First-principles data

At the DFT (r2SCAN) level, tetragonal intermetallic InGa6 (space group P4/nbm, tetragonal) shows a volumetric mass density of 6.46 g/cm3.

According to DFT (r2SCAN), orthorhombic Ag2O(SeO4) (space group Pnnm, orthorhombic) has a volumetric mass density of 4.58 g/cm3.

According to DFT (r2SCAN), Sc5Ni2Cu (space group I4/mcm) (remark: elastically unstable) has a volumetric mass density of 4.54 g/cm3.

At the DFT (r2SCAN) level, Sr2PtAu3Ge4 (space group P-4m2) shows a volumetric mass density of 9.85 g/cm3.

According to DFT (r2SCAN), monoclinic KGaP2O7 (space group P2_1/c, monoclinic) has a volumetric mass density of 3.32 g/cm3.

According to r2SCAN+rVV10, monoclinic C6H14Cl2Na2O9S2 (space group C2/c, monoclinic) has a volumetric mass density of 1.85 g/cm3.

At the r2SCAN+rVV10 level, tetragonal intermetallic In4SnBi4 (space group I4/m, tetragonal) shows a volumetric mass density of 9.09 g/cm3.

At the DFT (r2SCAN) level, tetragonal intermetallic EuGa4 (space group I4/mmm, tetragonal) shows a volumetric mass density of 7.09 g/cm3.

Measurements on LiAlSi2O6 (α-spodumene, C2/c) find a density of 3.2 g/cm³ (approximate value). According to DFT (r2SCAN), high-pressure spodumene (LiAlSi2O6) has a volumetric mass density of 3.20 g/cm3.

According to r2SCAN+rVV10, tetragonal C2H12N6O8S2Zn (space group I-42d, tetragonal) has a volumetric mass density of 2.01 g/cm3.

At the DFT (r2SCAN) level, CuNbO3 (space group R-3) (remark: elastically unstable) shows a volumetric mass density of 5.97 g/cm3.

According to DFT (r2SCAN), BaPdO2 (space group Cmcm) (remark: elastically unstable) has a volumetric mass density of 6.49 g/cm3.

At the r2SCAN+rVV10 level, KNp2Se6 (space group Immm) shows a volumetric mass density of 6.54 g/cm3.

At the DFT (r2SCAN) level, monoclinic BaCa2F8 (barium calcium fluoride) (space group C2/m, monoclinic) shows a volumetric mass density of 3.79 g/cm3.

At the DFT (r2SCAN) level, tetragonal intermetallic Sr2Pd4InSn3 (space group P-4m2, tetragonal) shows a volumetric mass density of 7.65 g/cm3.

At the r2SCAN+rVV10 level, trigonal Ta3Se2S4 (space group P3m1, trigonal) shows a volumetric mass density of 7.25 g/cm3.